Relaxed structures from a DFT study of interstitial Zn at the Al core of the 30° Shockley partial in AlSb (F-43m)

They can include metastable forms and reference structures, such as a clean host or a free molecule. Learned potentials proposed many of the starting structures, and made any amorphous part.

The defect in the dipole's cell (Al288Sb288Zn, charge +2), relaxed in r2SCAN:
577
Lattice="23.3494 -21.4254 1.0394 22.1577 21.4254 -0.9375 0 0 17.4789" pbc="T T T"
Sb 13.609 10.247 -0.397
Al 16.15 11.129 -0.265
Al 31.288 11.145 -0.323
Sb 18.727 6.688 -0.209
Sb 26.303 6.675 -0.168
Al 21.255 7.567 -0.171
Al 28.813 7.566 -0.221
Sb 21.226 10.242 -0.191
Sb 28.785 10.234 -0.235
Al 23.75 11.126 -0.183
Sb 16.179 13.816 -0.246
Sb 23.752 13.801 -0.15
Al 18.722 14.692 -0.164
Al 26.271 14.691 -0.18
Sb 23.865 3.11 -0.08
Al 18.798 4.016 -0.133
Al 26.373 4.006 -0.099
Sb 18.792 17.371 -0.075
Sb 26.297 17.366 -0.101
Al 21.334 18.282 -0.047
Sb 14.118 -0.485 0.138
Al 23.999 0.439 0.052
Al 16.573 0.46 0.052
Al 14.141 -3.166 0.301
Al 29.26 -3.129 0.273
Sb 31.897 -7.576 0.43
Sb 34.437 -3.957 0.445
Al 11.682 -6.863 0.5
Al 34.43 -6.662 0.533
Sb 11.711 -4.234 0.508
Sb 9.134 -7.627 0.644
Al 6.643 -3.149 0.771
Al 36.981 -3.093 0.832
Sb 6.696 -0.457 0.93
Al 4.248 0.488 1.04
Sb 37.011 -0.372 1.134
Sb 44.907 -0.463 1.159
Al 42.423 0.466 1.22
Sb 4.61 3.144 1.317
Al 7.18 4.011 1.394
Sb 7.237 6.691 1.497
Al 37.573 4.116 1.604
Sb 37.62 6.767 1.651
Al 9.789 7.543 1.705
Sb 12.441 3.075 1.828
Sb 35.068 3.284 1.846
Al 32.576 7.63 1.822
Sb 32.566 10.286 1.837
Al 12.341 11.16 1.766
Sb 14.91 6.683 1.871
Sb 17.426 10.251 1.932
Sb 10.436 -0.667 1.996
Al 14.968 4.006 1.957
Al 30.139 4.017 2.039
Sb 22.522 6.676 2.023
Sb 30.087 6.688 1.954
Al 17.445 7.571 1.962
Al 25.041 7.563 2.018
Sb 25.009 10.234 1.999
Al 19.961 11.13 1.991
Al 27.525 11.12 1.959
Sb 19.976 13.808 2.024
Sb 27.518 13.79 1.988
Al 22.505 14.698 2.045
Sb 20.074 3.119 2.075
Sb 27.643 3.111 2.089
Al 22.594 4.004 2.093
Sb 22.559 17.375 2.133
Al 25.084 18.283 2.112
Sb 25.294 -0.458 2.236
Sb 32.714 -0.466 2.168
Al 27.797 0.442 2.213
Sb 17.732 -0.446 2.297
Al 12.821 0.449 2.256
Al 20.238 0.451 2.252
Sb 20.416 -18.285 2.389
Al 22.939 -17.378 2.353
Sb 22.996 -14.706 2.439
Sb 22.925 -4.012 2.382
Al 17.877 -3.118 2.407
Al 25.445 -3.128 2.392
Al 17.979 -13.787 2.501
Al 25.526 -13.819 2.452
Sb 17.977 -11.121 2.532
Sb 25.545 -11.143 2.485
Al 28.078 -10.263 2.534
Al 20.496 -10.239 2.484
Sb 20.469 -7.568 2.467
Sb 28.065 -7.585 2.507
Al 22.989 -6.684 2.453
Sb 15.377 -4.027 2.5
Sb 30.551 -4.02 2.498
Al 15.42 -6.7 2.55
Al 30.596 -6.701 2.592
Al 10.398 -3.281 2.619
Al 33.072 -3.098 2.56
Sb 33.163 -11.184 2.695
Al 12.932 -10.278 2.676
Sb 12.92 -7.619 2.711
Sb 35.71 -7.564 2.749
Al 34.969 0.773 2.728
Al 7.871 -6.753 2.843
Sb 7.884 -4.09 2.904
Al 38.249 -6.682 2.951
Sb 38.299 -3.98 3.019
Al 8.16 0.458 3
Al 40.869 -3.135 3.138
Sb 3.08 -0.461 3.233
Sb 41.065 -0.451 3.327
Al 0.594 0.465 3.291
Al 38.596 0.522 3.456
Sb 8.502 3.083 3.563
Sb 38.796 3.175 3.749
Al 11.079 3.91 3.946
Sb 11.074 6.614 3.92
Al 36.363 7.63 3.863
Al 33.849 4.203 4.047
Sb 33.826 6.834 4.013
Al 13.608 7.551 4.033
Sb 13.61 10.248 3.975
Al 31.305 11.145 4.044
Al 28.824 7.577 4.144
Sb 28.794 10.245 4.133
Al 16.144 11.148 4.098
Sb 16.161 13.842 4.114
Sb 16.256 3.115 4.183
Sb 31.419 3.112 4.203
Al 18.79 4.005 4.242
Sb 18.722 6.68 4.162
Sb 26.315 6.677 4.2
Al 21.252 7.564 4.201
Sb 21.228 10.24 4.178
Al 23.753 11.129 4.188
Sb 23.764 13.806 4.218
Al 18.706 14.708 4.202
Al 26.286 14.699 4.189
Sb 23.871 3.112 4.288
Al 26.378 4.005 4.268
Sb 18.759 17.39 4.289
Sb 26.34 17.378 4.266
Al 21.301 18.287 4.32
Sb 29.008 -0.464 4.439
Sb 21.535 -0.45 4.427
Al 24.036 0.443 4.414
Al 31.497 0.419 4.381
Sb 24.171 -18.285 4.533
Al 26.709 -17.382 4.55
Al 16.411 0.452 4.451
Al 19.166 -17.371 4.584
Sb 26.782 -14.707 4.64
Al 21.739 -13.809 4.631
Sb 24.255 -7.577 4.647
Sb 19.149 -4.013 4.589
Sb 26.722 -4.024 4.6
Al 21.659 -3.12 4.559
Al 29.243 -3.128 4.648
Sb 13.881 -0.467 4.565
Sb 19.216 -14.699 4.669
Al 29.322 -13.826 4.711
Sb 21.75 -11.135 4.666
Sb 29.356 -11.143 4.732
Al 24.276 -10.251 4.666
Al 16.721 -10.243 4.73
Sb 16.697 -7.577 4.72
Al 19.209 -6.684 4.655
Al 26.782 -6.699 4.678
Al 14.099 -3.136 4.675
Sb 14.214 -11.146 4.828
Sb 31.909 -7.564 4.798
Sb 34.47 -3.915 4.795
Al 31.896 -10.261 4.854
Al 11.624 -6.69 4.878
Al 34.44 -6.627 4.897
Sb 11.59 -3.994 4.892
Sb 9.129 -7.615 5.013
Al 6.709 -3.156 5.136
Al 37.05 -3.109 5.227
Sb 6.972 -0.473 5.241
Al 35.083 0.731 5.339
Al 4.445 0.457 5.372
Sb 44.782 -0.453 5.527
Sb 37.413 -0.47 5.641
Al 42.282 0.469 5.589
Sb 4.641 3.128 5.677
Al 7.198 4.003 5.744
Sb 7.248 6.685 5.854
Al 37.594 4.123 5.971
Sb 37.628 6.773 6.028
Al 9.795 7.544 6.067
Al 12.34 11.168 6.133
Sb 12.4 3.049 6.221
Sb 35.112 3.257 6.171
Sb 14.898 6.666 6.245
Al 32.571 7.643 6.224
Sb 32.564 10.296 6.224
Al 14.946 3.982 6.335
Sb 30.084 6.692 6.324
Al 17.434 7.566 6.328
Sb 17.42 10.249 6.292
Al 27.526 11.114 6.33
Sb 20.083 3.119 6.443
Al 30.136 4.021 6.365
Sb 22.527 6.675 6.391
Al 25.046 7.56 6.384
Sb 25.01 10.231 6.368
Al 19.956 11.131 6.355
Sb 19.974 13.811 6.381
Sb 27.514 13.783 6.363
Al 22.504 14.702 6.405
Sb 32.937 -0.403 6.523
Sb 27.641 3.112 6.46
Al 22.602 4.004 6.463
Sb 22.56 17.381 6.483
Al 25.086 18.29 6.462
Sb 17.764 -0.451 6.601
Sb 25.27 -0.46 6.63
Al 27.764 0.442 6.609
Al 20.264 0.451 6.589
Al 22.912 -17.381 6.722
Sb 20.38 -18.286 6.757
Sb 22.986 -14.707 6.809
Al 25.516 -13.812 6.822
Sb 20.468 -7.567 6.845
Al 22.987 -6.685 6.827
Sb 15.38 -4.032 6.842
Sb 22.922 -4.013 6.76
Al 17.88 -3.121 6.763
Al 25.44 -3.129 6.766
Al 12.667 0.431 6.807
Al 17.984 -13.784 6.872
Sb 17.979 -11.119 6.907
Sb 25.545 -11.136 6.854
Al 28.08 -10.255 6.906
Al 20.497 -10.237 6.858
Sb 28.076 -7.574 6.876
Al 15.426 -6.703 6.906
Sb 30.58 -3.996 6.857
Al 33.107 -3.059 6.907
Al 12.933 -10.28 7.013
Sb 12.924 -7.622 7.006
Al 30.61 -6.682 6.956
Sb 33.165 -11.183 7.061
Sb 35.706 -7.557 7.116
Al 7.867 -6.768 7.224
Al 10.373 -3.278 7.194
Al 38.251 -6.699 7.344
Sb 7.863 -4.107 7.312
Sb 38.302 -4.011 7.435
Al 40.864 -3.132 7.53
Sb 3.103 -0.449 7.516
Al 0.602 0.466 7.592
Al 8.003 0.487 7.554
Sb 10.37 -0.661 7.808
Sb 41.061 -0.454 7.789
Al 38.578 0.505 7.89
Sb 8.464 3.114 7.953
Sb 38.793 3.167 8.126
Al 36.362 7.641 8.232
Al 11.056 3.926 8.327
Sb 11.064 6.625 8.292
Sb 13.609 10.249 8.341
Al 33.849 4.087 8.377
Sb 33.854 6.748 8.373
Al 13.603 7.553 8.402
Al 31.293 11.139 8.423
Sb 16.276 3.116 8.549
Sb 18.727 6.691 8.527
Al 28.819 7.563 8.517
Sb 21.225 10.244 8.544
Sb 28.788 10.232 8.506
Al 16.15 11.131 8.47
Sb 16.179 13.817 8.488
Sb 31.386 3.144 8.563
Al 18.798 4.018 8.605
Al 26.383 4.003 8.641
Sb 26.309 6.673 8.574
Al 21.255 7.57 8.566
Al 23.749 11.129 8.554
Sb 23.75 13.804 8.585
Al 18.719 14.699 8.571
Al 26.269 14.693 8.557
Sb 26.294 17.368 8.635
Al 31.585 0.488 8.658
Sb 23.873 3.11 8.663
Sb 18.788 17.378 8.654
Al 21.329 18.286 8.689
Sb 29.094 -0.454 8.776
Sb 21.499 -0.446 8.813
Al 24.012 0.44 8.803
Al 16.573 0.46 8.792
Sb 24.171 -18.286 8.887
Al 26.713 -17.386 8.902
Al 21.647 -3.117 8.931
Sb 14.118 -0.486 8.879
Al 19.156 -17.372 8.965
Sb 19.217 -14.7 9.042
Sb 26.783 -14.71 8.999
Al 21.739 -13.809 9.004
Sb 21.755 -11.135 9.036
Al 24.28 -10.248 9.037
Sb 24.264 -7.573 9.017
Al 19.197 -6.68 9.027
Al 26.791 -6.692 9.045
Sb 19.134 -4.007 8.962
Sb 26.737 -4.015 8.967
Al 14.141 -3.166 9.041
Al 29.263 -3.124 9.005
Al 29.327 -13.837 9.073
Sb 29.357 -11.151 9.099
Al 16.71 -10.241 9.101
Sb 16.681 -7.571 9.094
Sb 14.191 -11.121 9.201
Al 31.896 -10.265 9.221
Sb 31.906 -7.567 9.166
Al 11.684 -6.864 9.242
Sb 11.711 -4.235 9.249
Sb 34.456 -3.919 9.165
Al 34.437 -6.63 9.268
Sb 9.136 -7.632 9.387
Al 6.641 -3.149 9.507
Al 37.019 -3.096 9.619
Sb 6.691 -0.456 9.663
Al 4.242 0.489 9.77
Sb 44.892 -0.458 9.891
Al 42.4 0.461 9.946
Sb 37.231 -0.423 10.038
Sb 4.608 3.143 10.053
Al 7.178 4.011 10.132
Sb 7.237 6.691 10.235
Al 37.597 4.109 10.346
Sb 37.626 6.762 10.393
Al 9.789 7.543 10.444
Al 12.341 11.162 10.503
Sb 12.44 3.074 10.567
Sb 35.085 3.293 10.584
Sb 14.91 6.683 10.609
Al 32.588 7.618 10.571
Sb 32.571 10.277 10.586
Sb 10.432 -0.667 10.734
Al 14.967 4.005 10.695
Sb 30.094 6.69 10.698
Al 17.445 7.57 10.699
Sb 17.427 10.249 10.668
Sb 25.007 10.236 10.737
Al 19.96 11.13 10.727
Al 27.524 11.121 10.696
Sb 27.517 13.791 10.725
Sb 20.074 3.12 10.813
Sb 27.656 3.111 10.835
Al 22.594 4.006 10.83
Al 30.149 4.021 10.764
Sb 22.521 6.678 10.761
Al 25.04 7.564 10.754
Sb 19.977 13.808 10.757
Al 22.505 14.699 10.781
Al 25.084 18.284 10.848
Sb 32.742 -0.467 10.911
Sb 22.559 17.376 10.867
Sb 25.325 -0.454 10.987
Sb 17.732 -0.446 11.037
Al 12.818 0.449 10.995
Al 27.838 0.443 10.962
Al 20.237 0.452 10.992
Sb 20.405 -18.288 11.121
Al 22.928 -17.381 11.089
Sb 22.931 -4.008 11.123
Al 17.877 -3.117 11.147
Al 25.452 -3.126 11.132
Al 35.076 0.713 11.147
Sb 22.994 -14.707 11.177
Al 17.983 -13.787 11.241
Al 25.524 -13.819 11.19
Sb 25.546 -11.142 11.223
Al 20.498 -10.237 11.223
Sb 20.472 -7.566 11.208
Sb 28.069 -7.583 11.246
Al 22.992 -6.681 11.193
Sb 15.377 -4.027 11.241
Sb 30.559 -4.019 11.231
Sb 17.98 -11.121 11.272
Al 28.078 -10.262 11.273
Al 15.42 -6.7 11.291
Al 30.601 -6.7 11.327
Al 33.085 -3.107 11.288
Sb 33.163 -11.183 11.433
Al 12.935 -10.279 11.42
Al 10.396 -3.28 11.358
Sb 12.92 -7.619 11.453
Sb 35.713 -7.562 11.481
Al 7.87 -6.753 11.582
Sb 7.882 -4.089 11.642
Al 38.262 -6.714 11.705
Al 8.155 0.458 11.736
Sb 38.328 -4.026 11.779
Al 40.891 -3.146 11.888
Sb 3.083 -0.46 11.966
Al 0.597 0.465 12.02
Sb 41.148 -0.471 12.116
Al 38.674 0.452 12.165
Sb 8.5 3.082 12.301
Sb 38.816 3.129 12.481
Al 36.376 7.623 12.603
Al 11.078 3.909 12.684
Sb 11.073 6.613 12.658
Sb 13.61 10.244 12.711
Al 33.872 4.171 12.795
Sb 33.845 6.809 12.767
Al 13.607 7.547 12.771
Al 16.149 11.129 12.843
Al 31.303 11.146 12.783
Sb 16.255 3.116 12.921
Sb 18.72 6.681 12.901
Sb 26.312 6.679 12.938
Al 21.25 7.565 12.938
Al 28.821 7.579 12.882
Sb 21.226 10.241 12.916
Sb 28.792 10.247 12.872
Al 23.751 11.13 12.925
Sb 16.173 13.816 12.863
Al 18.715 14.691 12.945
Al 26.285 14.7 12.927
Sb 23.87 3.113 13.025
Sb 31.427 3.139 12.957
Al 18.788 4.006 12.979
Al 26.376 4.008 13.003
Sb 23.763 13.807 12.956
Sb 18.777 17.37 13.033
Sb 26.338 17.379 13.004
Al 24.038 0.445 13.149
Al 31.562 0.47 13.111
Al 21.315 18.281 13.065
Sb 29.073 -0.458 13.205
Sb 21.537 -0.449 13.164
Al 16.407 0.452 13.188
Sb 24.169 -18.284 13.267
Al 19.17 -17.378 13.326
Al 26.708 -17.381 13.286
Sb 19.15 -4.013 13.328
Sb 26.734 -4.017 13.34
Al 21.659 -3.12 13.297
Sb 13.878 -0.467 13.304
Sb 19.22 -14.704 13.409
Sb 26.782 -14.706 13.378
Al 21.741 -13.81 13.371
Al 29.322 -13.825 13.45
Sb 21.753 -11.135 13.405
Al 24.279 -10.248 13.405
Sb 24.26 -7.573 13.387
Al 19.209 -6.684 13.394
Al 26.789 -6.694 13.417
Al 14.097 -3.135 13.414
Al 29.261 -3.13 13.385
Sb 29.357 -11.142 13.471
Al 16.723 -10.245 13.469
Sb 16.698 -7.578 13.46
Sb 31.911 -7.564 13.536
Sb 34.474 -3.923 13.533
Sb 14.216 -11.152 13.571
Al 31.898 -10.262 13.593
Al 11.622 -6.688 13.618
Al 34.446 -6.639 13.635
Sb 11.588 -3.993 13.631
Sb 9.127 -7.613 13.752
Al 35.126 0.743 13.795
Al 6.707 -3.154 13.874
Al 37.058 -3.15 13.968
Sb 6.973 -0.472 13.979
Al 4.446 0.457 14.109
Sb 44.835 -0.462 14.28
Al 42.353 0.467 14.337
Sb 37.474 -0.491 14.404
Sb 4.64 3.129 14.414
Al 7.197 4.002 14.482
Sb 7.248 6.684 14.593
Al 37.645 4.095 14.703
Sb 37.632 6.75 14.769
Al 9.795 7.542 14.806
Al 12.341 11.159 14.871
Sb 12.399 3.048 14.96
Sb 35.155 3.205 14.96
Sb 14.897 6.664 14.985
Al 32.57 7.641 14.96
Sb 17.423 10.241 15.039
Sb 32.563 10.294 14.96
Al 14.945 3.981 15.074
Al 30.121 4.03 15.115
Sb 22.524 6.677 15.129
Sb 30.08 6.698 15.063
Al 17.435 7.56 15.071
Al 25.042 7.562 15.122
Sb 25.007 10.233 15.107
Al 19.958 11.124 15.098
Al 27.523 11.116 15.068
Sb 19.979 13.803 15.127
Sb 27.512 13.784 15.102
Al 22.508 14.698 15.148
Sb 20.08 3.119 15.181
Sb 27.632 3.114 15.197
Al 22.598 4.005 15.199
Sb 22.567 17.375 15.229
Al 25.092 18.289 15.205
Sb 17.761 -0.452 15.337
Sb 33.024 -0.414 15.345
Al 27.762 0.445 15.344
Al 20.259 0.451 15.323
Sb 25.27 -0.461 15.362
Sb 20.397 -18.285 15.497
Al 22.925 -17.378 15.463
Sb 22.991 -14.704 15.548
Sb 22.923 -4.013 15.497
Al 17.879 -3.122 15.501
Al 25.442 -3.13 15.504
Al 12.666 0.431 15.547
Al 17.987 -13.792 15.61
Al 25.52 -13.809 15.562
Sb 17.979 -11.125 15.647
Sb 25.548 -11.133 15.593
Al 28.083 -10.252 15.645
Al 20.497 -10.24 15.596
Sb 20.467 -7.569 15.583
Sb 28.08 -7.57 15.616
Al 15.425 -6.704 15.644
Al 22.988 -6.686 15.566
Sb 15.378 -4.033 15.58
Sb 30.585 -3.991 15.601
Sb 12.922 -7.623 15.744
Al 30.616 -6.683 15.696
Al 33.13 -3.108 15.67
Sb 33.164 -11.186 15.801
Al 12.932 -10.281 15.75
Sb 35.708 -7.566 15.856
Al 10.372 -3.276 15.934
Al 7.865 -6.764 15.962
Al 38.257 -6.718 16.084
Sb 7.862 -4.104 16.05
Sb 38.313 -4.028 16.173
Al 40.882 -3.159 16.27
Sb 3.123 -0.452 16.263
Al 0.629 0.465 16.344
Al 8.002 0.487 16.295
Zn 35.508 0.446 16.423
Sb 41.139 -0.484 16.529
Sb 10.37 -0.66 16.552
Al 38.69 0.497 16.627
Sb 8.463 3.114 16.693
Sb 38.82 3.163 16.883
Sb 11.064 6.624 17.032
Al 36.361 7.637 16.966
Al 11.056 3.925 17.067
Al 33.831 4.086 17.145
Sb 33.851 6.747 17.106
Al 13.603 7.551 17.142
Sb 16.276 3.116 17.288
Sb 31.37 3.144 17.302
Al 31.547 0.49 17.445
Sb 29.068 -0.462 17.511
Sb 21.489 -0.449 17.545
Sb 24.179 -18.286 17.63
Al 26.718 -17.386 17.644
Al 19.182 -17.369 17.708
Sb 26.785 -14.711 17.739
Al 21.744 -13.808 17.743
Sb 19.132 -4.009 17.7
Sb 26.734 -4.017 17.706
Al 21.645 -3.119 17.668
Sb 19.221 -14.698 17.783
Al 29.327 -13.839 17.813
Sb 29.355 -11.154 17.839
Sb 21.756 -11.135 17.776
Al 16.708 -10.243 17.838
Al 24.281 -10.248 17.776
Sb 16.68 -7.573 17.832
Sb 24.263 -7.574 17.756
Al 19.195 -6.681 17.765
Al 26.79 -6.693 17.786
Sb 14.189 -11.124 17.936
Al 31.893 -10.273 17.962
